Calculated properties

compound, space group, functional, bulk modulus [GPa]
Ga8MnSc2, No. 123, r2SCAN, 82
Ga4La2Pt3Zn, No. 115, r2SCAN, 117
Br9Rb3Tl2, No. 164, r2SCAN+rVV10, 20
Fe2O12Se4Sr, No. 10, r2SCAN+U, 54